Computed values

At the r2SCAN meta-GGA level, RbMgAsBr$_3$Cl$_3$ (space group P1) shows a calculated band gap of 3.5 eV. According to HSE06 hybrid DFT, Rb2HgBr3Cl (space group Cm) has a mean electron mass of 0.37 m_e. At the HSE06 hybrid DFT level, ZnAlGaSe$_2$STe (space group P1) (remark: without LO-TO splitting) shows a top optical phonon of 406 cm-1. According to HSE06 hybrid DFT, Ru$_2$Ni$_3$Ag (space group P4/mmm) has a calculated band gap of 0.0 eV.